When LiHfNO (Pmmn) is calculated with PBEsol (remark: without LO-TO splitting), the top optical phonon is 627 cm⁻¹. We ran PET-OMat-S (machine-learned potential) on W2P (I4/mcm) (remark: without LO-TO splitting) and found that its top optical phonon is 386 cm⁻¹. We ran r2SCAN on HgInI (F-43m) (remark: without LO-TO splitting) and found that its top optical phonon is 60 cm⁻¹. We ran PBEsol on CoCuAl (I4mm) (under uniaxial strain of -3.6% in the [110] direction, other dimensions fixed) (remark: without LO-TO splitting) and found that its top optical phonon is 360 cm⁻¹.